Simulation summary

HSE06 on r2SCAN geometries gives an O atom (bonded to 3 In and 1 Ga at 1.86 to 2.36 Å) in InGaZnO4 in a low-density amorphous state at 5.24 g/cm³ (pristine, quenched model 5) (remark: such values missed their lab check; a learned potential made the glass) a C_Q (e²qQ/h) of ¹⁷O of 2.38 MHz.
scalar-relativistic LDA predicts that a free pair of neutral lanthanum and hafnium atoms (collision treated classically, repulsive wall only, lowest state found, as a function of relative translational energy) (remark: not checked against measurements) has a diffusion cross section at 100 eV of 5.52 Å², a diffusion cross section at 300 eV of 3.63 Å², a diffusion cross section at 1000 eV of 2.11 Å² and a diffusion cross section at 3000 eV of 1.20 Å².
ωB97M-V//ωB97X-D3(BJ) gives the gas-phase ion-pair formation e⁻ + CuCl(thf) → CuCl⁻ + THF⁺ + e⁻ (thf: tetrahydrofuran) (remark: not checked against measurements) a thermochemical threshold at 0 K of 9.34 eV.
r2SCAN on r2SCAN+rVV10 geometries gives one triplet O2 molecule in hydrogenated amorphous carbon (a-C:H) with 36% H (modelled as C96H54) (remark: not checked against measurements; the glass is a bond-switching model; the search can miss sites where the gas takes an electron or reacts; in some cells a lower path may be missing, or another electronic state may be lower, or the top is approximate, as no saddle converged) a median permeation barrier over 5 cells (highest point on the lowest-barrier path through the glass, relative to the free gas) of 1.55 eV and a migration barrier from the lowest-energy site to the highest saddle point on the most favorable path through the glass, median across 5 simulation cells of 1.34 eV.
rev-vdW-DF2 predicts that the loss of one Cl atom from adsorbed SiCl2F2 to the Co/Si-terminated CoSi(100) surface, leaving SiClF2* and Cl* (remark: not checked against measurements; an adsorbed state has a lower form, perhaps behind a barrier) has a reaction energy with each species adsorbed separately of -1.13 eV.
r2SCAN+rVV10 predicts that t-phase HfO2 (P42/nmc) with 12.5 cation % Al filled layer by layer into adjacent cation planes stacked along [010] of the polar phase and compensating vacancies at 3.12% of the O positions (no external stress, supercell composition Hf28Al4O62) (remark: not checked against measurements; the tetragonal cell is distorted, and is tetragonal only on average) has a mean optical dielectric constant of 4.56.
ωB97M-V//ωB97X-D3(BJ) predicts that the gas-phase dissociative ionization e⁻ + Se(vinyl) → Se + C2H3⁺ + 2 e⁻ (remark: not checked against measurements) has a thermochemical threshold at 0 K of 11.65 eV.
optB88-vdW//rev-vdW-DF2 gives the reaction Mo((CH3)3CN)2(N(CH3)2)(NH3)* → Mo((CH3)3CN)2(N(CH3)2)* + NH3* on Mo/N-terminated β-Mo2N(001) (remark: the same calculation in rev-vdW-DF2 missed its lab check; the program warned about an electronic state; the barrier may be too low, as DFT didn't follow the whole path) an activation energy (E_a) relative to the adsorbed reactant state of 0.16 eV.
ωB97X-D3(BJ) predicts that gaseous CoBr(CO)2 (name: bromodicarbonylcobalt) has a charge on the Co atom from Hirshfeld population analysis (HPA) of 0.17 e, a charge on the Br atom from Hirshfeld population analysis (HPA) of -0.32 e, a Hirshfeld charge q(CO) of each carbonyl ligand of 0.07 e, a Hirshfeld spin population on the Co atom of 1.95, a Hirshfeld spin population on the Br atom of 0.09 and a Hirshfeld α − β electron population per carbonyl ligand of -0.02.
rev-vdW-DF2 gives AlHCl2_ads on rhodium (111) (remark: this method missed its lab check on binding energies) a ΔG_ads (harmonic approximation, 200 °C, 10 Pa) of -1.61 eV, a ΔG_ads (harmonic approximation, 300 °C, 10 Pa) of -1.36 eV and a ΔG_ads (harmonic approximation, 400 °C, 10 Pa) of -1.11 eV.
B2GP-PLYP-D3(BJ)//ωB97X-D3(BJ) gives the gas-phase dissociative ionization e⁻ + SnMe3(dmp) → SnMe3⁺ + dmp + 2 e⁻ (dmp: 3-dimethylaminopropyl) (remark: not checked against measurements) a thermochemical threshold at 0 K of 9.22 eV.
r²SCAN predicts that an O atom (bonded to 1 In, 1 Ga and 1 Zn at 1.85 to 2.07 Å) in a-In–Ga–Zn–O with cation ratio In:Ga:Zn = 2:3:1 (pristine, quenched model 2) (remark: such values missed their lab check; a learned potential made the glass) has a C_Q (e²qQ/h) of ¹⁷O of 6.51 MHz and a η (EFG) of 0.42.
PBEsol + Boltzmann transport with a constant mean free path gives CrB-type ZrPt (DFT-r2SCAN optimised structure, a_0 < c_0 < b_0) (remark: the same calculation in r2SCAN missed its lab check; the lattice has imaginary phonons at 295 K in one or more functionals) an ordinary low-field Hall coefficient R_H for B ∥ a at 295 K (negative for electrons) of -2.65 ×10⁻¹⁰ m³/C, a normal Hall coefficient at 295 K (low field along b, negative for n-type conduction) of -4.12 ×10⁻¹⁰ m³/C, an initial slope dρ_H/dB of the ordinary Hall resistivity at 295 K for B ∥ c (negative if electron-like) of -1.16 ×10⁻¹⁰ m³/C and a 295 K ordinary Hall coeff. (low field, avg. over directions, − for electrons, + for holes) of -2.64 ×10⁻¹⁰ m³/C.
scalar-relativistic Hartree-Fock predicts that a free pair of neutral lanthanum and lutetium atoms (energies in the center-of-mass system, collision at zero impact parameter, lowest state found) (remark: not checked against measurements) has a r_min(E = 1000 eV) of 0.748 Å and a r_min(E = 3000 eV) of 0.552 Å.
B2GP-PLYP-D3(BJ)//ωB97X-D3(BJ) gives the gas-phase dissociative ionization e⁻ + Rh(O)H2 → Rh(O)H⁺ + H + 2 e⁻ (remark: not checked against measurements) a thermochemical threshold at 0 K of 11.59 eV.
HSE06 on r2SCAN geometries gives an O atom (bonded to 1 In, 2 Ga and 1 Zn at 1.86 to 2.33 Å) in a-In–Ga–Zn–O with cation ratio In:Ga:Zn = 1:4:1 (pristine, quenched model 1) (remark: such values missed their lab check; a learned potential made the glass) a C_Q (e²qQ/h) of ¹⁷O of -3.49 MHz.
LAK on r2SCAN geometries gives a Zn atom (neighbours O at 1.93, 1.97, 2.03 and 2.08 Å; H at 1.72 Å; nearest metal In at 3.02 Å; 1.72 Å from the defect) at interstitial H (charge 0; as H on metal; nearest metals Zn at 1.7 Å, In at 1.9 Å, In at 3.4 Å, In at 3.5 Å and Zn at 3.6 Å) in amorphous In-Ga-Zn oxide (In:Ga:Zn = 3:1:1) (remark: a learned potential made the glass; the structure isn't a minimum in HSE06; the isotropic part lacks core polarization; this form is never the stable one in HSE06) a zinc-67 isotropic hyperfine constant of -58.9 MHz, a zinc-67 principal hyperfine parameter A of smallest magnitude of -37.9 MHz, an intermediate-magnitude ⁶⁷Zn A-tensor principal component of -61.9 MHz and a largest-magnitude ⁶⁷Zn A-tensor principal component of -76.7 MHz.
r²SCAN gives an O atom (bonded to 2 In and 2 Ga; 3.65 Å from the defect) at an O vacancy holding one H (charge -1; as H on metal; the missing O was bonded to 2 In and 1 Ga; nearest metals In at 1.9 Å, Ga at 2.1 Å, In at 2.3 Å, Zn at 2.7 Å and Zn at 3.2 Å) in amorphous In-Ga-Zn oxide (In:Ga:Zn = 2:1:1) (remark: not checked against measurements; a learned potential made the glass; it may ionize in a larger cell; metals trap two of the electrons, and in HSE06 such forms are almost never as stable as charge +1; without the cell's charged background, about 0.2 eV higher per unit of positive charge; with the core hole its sign may differ) an initial-state contribution to the O 1s binding energy shift from the average over O atoms in the defect-free film of 0.76 eV and an O 1s binding energy shift in the initial-state approximation, relative to the same atom without the defect of -0.06 eV.
RPBE on r2SCAN geometries gives a struck Si lattice atom in trisilicon tetranitride (Si3N4) (β-Si3N4 crystal structure, CN = 4 (N), 182-atom box at 0 K, knocked ca. 3° off [10-10], 51° from a direct hit on a bonded neighbour, Si atom 2.8 Å downrange at a lateral offset of 1.1 Å, single run with E_PKA = 35.7 eV) (remark: not checked against measurements) an excess potential energy ΔE_pot over the pristine lattice at the trajectory's highest-energy snapshot of 26.99 eV.
LAK + Boltzmann transport with a constant mean free path gives AuCd-type MoIr (crystal structure from r2SCAN, cell edges b, a, c in order of increasing length) (remark: the same calculation in r2SCAN missed its lab check) an ordinary low-field Hall coefficient R_H for B ∥ a at 295 K (negative for electrons) of 1.88 ×10⁻¹⁰ m³/C, a normal Hall coefficient at 295 K (low field along b, negative for n-type conduction) of 1.55 ×10⁻¹⁰ m³/C, an initial slope dρ_H/dB of the ordinary Hall resistivity at 295 K for B ∥ c (negative if electron-like) of 0.681 ×10⁻¹⁰ m³/C and a 295 K ordinary Hall coeff. (low field, avg. over directions, − for electrons, + for holes) of 1.37 ×10⁻¹⁰ m³/C.
r2SCAN+rVV10 predicts that MgCp2 adsorbed on α-cristobalite SiO2(101) with 4.9 single silanols per nm² (adsorbed as the whole molecule, 0.61 per square nanometre) (remark: this method missed its lab check; partly dissociated, with a bond stretched by over 18%) has an adsorption energy E_ads (negative = exothermic) of -0.84 eV.
r2SCAN+rVV10 predicts that tetragonal (P42/nmc) ZrO2 with N on 6.25% of the anion sites and compensating vacancies on 3.12% of the O sites (stress-free, Zr32O58N4 cell) has an effective coordination number (ECN) of Zr of 6.8, an average bond distance of Zr to its bonded neighbors of 2.165 Å, an effective coordination number (ECN) of O of 3.5, an average bond distance of O to its bonded neighbors of 2.164 Å, an effective coordination number (ECN) of N of 3.9 and an average bond distance of N to its bonded neighbors of 2.174 Å.
transition-state theory on r2SCAN+rVV10 predicts that the reaction Ru(dmbd)(CO)3 → C9H9O3Ru* + H* (by C-H scission, on the surface's metal atoms; Ru(dmbd)(CO)3 = tricarbonyl(2,3-dimethylbutadiene)ruthenium) on Mo(110), with half a layer of O in threefold hollows (2×1) (1.12 nm² cell, gas at 10 Pa) (remark: this method missed its lab check on sticking probabilities; includes a rearrangement of the surface; with estimated vibrations) has an activation energy for reaction out of the adsorbed state from the Arrhenius equation at 250 °C of 1.80 eV, a log10 of the frequency factor for reaction of the adsorbed molecule in s⁻¹ at 250 °C of 13.2 and a log10 of the first-order rate constant for reaction of the adsorbed species, in s⁻¹, at 250 °C of -4.1.
optB88-vdW//rev-vdW-DF2 gives the reaction Ru(EtCp)2* → Ru(cyclo[C(CHCH3)CHCHCHCH])(EtCp)* + H* on Ru(0001) precovered with 5.0 H per nm² (1.59 nm² of surface per periodic cell) (remark: the same calculation in rev-vdW-DF2 missed its lab check on clean surfaces' barriers; the search may have missed a lower arrangement of the layer; any barrier to entering the layer is left out) a transition-state energy relative to the gas-phase reactant of -0.84 eV.